Simulation summary

r2SCAN+U shifted to the HSE06 gap predicts that orthorhombic CsCe$_{2}$Br$_{7}$ (Pnma) has an energy at which direct absorption first reaches 1 per micrometre of 4.35 eV, a calculated absorption edge offset above E$_{g}$ of 0.01 eV, an energy at which direct absorption first reaches 10 per micrometre of 5.82 eV, a direct contribution to the absorption coefficient at 589 nm of 0.00 per μm and a theoretical maximum power conversion efficiency of a 0.5 μm thick solar cell from direct absorption of 0.0 %.

r2SCAN+rVV10 shifted to the HSE06 gap predicts that monoclinic C$_{11}$H$_{13}$NO$_{2}$ (C2) has an energy at which direct absorption first reaches 1 per micrometre of 4.27 eV, a calculated absorption edge offset above E$_{g}$ of 0.15 eV, an energy at which direct absorption first reaches 10 per micrometre of 4.33 eV, a direct contribution to the absorption coefficient at 589 nm of 0.00 per μm and a theoretical maximum power conversion efficiency of a 0.5 μm thick solar cell from direct absorption of 0.0 %.

r2SCAN shifted to the HSE06 gap gives LiNdP4O12 (C2/c) (remark: 4f levels left out) an energy at which direct absorption first reaches 1 per micrometre of 8.33 eV, a calculated absorption edge offset above E$_{g}$ of 0.21 eV, an energy at which direct absorption first reaches 10 per micrometre of 8.57 eV, a direct contribution to the absorption coefficient at 589 nm of 0.00 per μm and a theoretical maximum power conversion efficiency of a 0.5 μm thick solar cell from direct absorption of 0.0 %.

r2SCAN shifted to the HSE06 gap predicts that rhombohedral NaIn$_{2}$SbO$_{6}$ (R3) has an energy at which direct absorption first reaches 1 per micrometre of 3.75 eV, a calculated absorption edge offset above E$_{g}$ of 0.55 eV, an energy at which direct absorption first reaches 10 per micrometre of 4.46 eV, a direct contribution to the absorption coefficient at 589 nm of 0.00 per μm and a theoretical maximum power conversion efficiency of a 0.5 μm thick solar cell from direct absorption of 0.9 %.

r2SCAN+rVV10 shifted to the HSE06 gap predicts that triclinic C$_{30}$H$_{30}$ClNO$_{6}$S (P1) has an energy at which direct absorption first reaches 1 per micrometre of 4.06 eV, a calculated absorption edge offset above E$_{g}$ of 0.40 eV, an energy at which direct absorption first reaches 10 per micrometre of 4.62 eV, a direct contribution to the absorption coefficient at 589 nm of 0.00 per μm and a theoretical maximum power conversion efficiency of a 0.5 μm thick solar cell from direct absorption of 0.1 %.

r2SCAN shifted to the HSE06 gap gives Na3BP2O8 (C2/c) an energy at which direct absorption first reaches 1 per micrometre of 7.92 eV, a calculated absorption edge offset above E$_{g}$ of 0.72 eV, an energy at which direct absorption first reaches 10 per micrometre of 8.87 eV, a direct contribution to the absorption coefficient at 589 nm of 0.00 per μm and a theoretical maximum power conversion efficiency of a 0.5 μm thick solar cell from direct absorption of 0.0 %.

r2SCAN+rVV10 shifted to the HSE06 gap predicts that monoclinic Rb$_{2}$Sn$_{3}$Br$_{8}$ (C2/m) has an energy at which direct absorption first reaches 1 per micrometre of 3.51 eV, a calculated absorption edge offset above E$_{g}$ of 0.24 eV, an energy at which direct absorption first reaches 10 per micrometre of 3.89 eV, a direct contribution to the absorption coefficient at 589 nm of 0.00 per μm and a theoretical maximum power conversion efficiency of a 0.5 μm thick solar cell from direct absorption of 1.3 %.

r2SCAN+rVV10 shifted to the HSE06 gap gives orthorhombic HPOF$_{2}$ (Pbca) an energy at which direct absorption first reaches 1 per micrometre of 9.14 eV, a calculated absorption edge offset above E$_{g}$ of 0.15 eV, an energy at which direct absorption first reaches 10 per micrometre of 9.27 eV, a direct contribution to the absorption coefficient at 589 nm of 0.00 per μm and a theoretical maximum power conversion efficiency of a 0.5 μm thick solar cell from direct absorption of 0.0 %.

r2SCAN shifted to the HSE06 gap predicts that tetragonal Ba(NH$_{2}$)$_{2}$ (I4$_{1}$/amd) has an energy at which direct absorption first reaches 1 per micrometre of 3.58 eV, a calculated absorption edge offset above E$_{g}$ of 0.12 eV, an energy at which direct absorption first reaches 10 per micrometre of 5.54 eV, a direct contribution to the absorption coefficient at 589 nm of 0.00 per μm and a theoretical maximum power conversion efficiency of a 0.5 μm thick solar cell from direct absorption of 0.9 %.

r2SCAN shifted to the HSE06 gap predicts that hexagonal RaCa$_{2}$In$_{6}$O$_{12}$ (P$\bar{6}$) has an energy at which direct absorption first reaches 1 per micrometre of 3.72 eV, a calculated absorption edge offset above E$_{g}$ of 0.20 eV, an energy at which direct absorption first reaches 10 per micrometre of 4.54 eV, a direct contribution to the absorption coefficient at 589 nm of 0.00 per μm and a theoretical maximum power conversion efficiency of a 0.5 μm thick solar cell from direct absorption of 0.6 %.

r2SCAN shifted to the HSE06 gap + spin-orbit coupling predicts that triclinic BaBiO(AsO$_{4}$) (P$\bar{1}$) has an energy at which direct absorption first reaches 1 per micrometre of 4.52 eV, a calculated absorption edge offset above E$_{g}$ of 0.09 eV, an energy at which direct absorption first reaches 10 per micrometre of 4.82 eV, a direct contribution to the absorption coefficient at 589 nm of 0.00 per μm and a theoretical maximum power conversion efficiency of a 0.5 μm thick solar cell from direct absorption of 0.0 %.

r2SCAN+rVV10 shifted to the HSE06 gap gives tetragonal Cs$_{2}$SiBrCl$_{5}$ (I4mm) an energy at which direct absorption first reaches 1 per micrometre of 4.57 eV, a calculated absorption edge offset above E$_{g}$ of 0.58 eV, an energy at which direct absorption first reaches 10 per micrometre of 5.77 eV, a direct contribution to the absorption coefficient at 589 nm of 0.00 per μm and a theoretical maximum power conversion efficiency of a 0.5 μm thick solar cell from direct absorption of 0.0 %.

r2SCAN+U shifted to the HSE06 gap gives triclinic RbCoAsF$_{6}$ (P1) an energy at which direct absorption first reaches 1 per micrometre of 5.66 eV, a calculated absorption edge offset above E$_{g}$ of 0.65 eV, an energy at which direct absorption first reaches 10 per micrometre of 6.85 eV, a direct contribution to the absorption coefficient at 589 nm of 0.00 per μm and a theoretical maximum power conversion efficiency of a 0.5 μm thick solar cell from direct absorption of 0.0 %.

r2SCAN shifted to the HSE06 gap + spin-orbit coupling gives monoclinic LaBiCl$_{6}$ (C2/m) an energy at which direct absorption first reaches 1 per micrometre of 3.58 eV, a calculated absorption edge offset above E$_{g}$ of 0.00 eV, an energy at which direct absorption first reaches 10 per micrometre of 3.71 eV, a direct contribution to the absorption coefficient at 589 nm of 0.00 per μm and a theoretical maximum power conversion efficiency of a 0.5 μm thick solar cell from direct absorption of 1.0 %.

r2SCAN+rVV10 shifted to the HSE06 gap predicts that rhombohedral LaI$_{2}$F (R3m) has an energy at which direct absorption first reaches 1 per micrometre of 3.75 eV, a calculated absorption edge offset above E$_{g}$ of 0.04 eV, an energy at which direct absorption first reaches 10 per micrometre of 4.26 eV, a direct contribution to the absorption coefficient at 589 nm of 0.00 per μm and a theoretical maximum power conversion efficiency of a 0.5 μm thick solar cell from direct absorption of 0.4 %.

r2SCAN+rVV10 shifted to the HSE06 gap gives triclinic C$_{13}$H$_{10}$BrNO$_{2}$ (P$\bar{1}$) an energy at which direct absorption first reaches 1 per micrometre of 3.22 eV, a calculated absorption edge offset above E$_{g}$ of 0.19 eV, an energy at which direct absorption first reaches 10 per micrometre of 3.31 eV, a direct contribution to the absorption coefficient at 589 nm of 0.00 per μm and a theoretical maximum power conversion efficiency of a 0.5 μm thick solar cell from direct absorption of 2.7 %.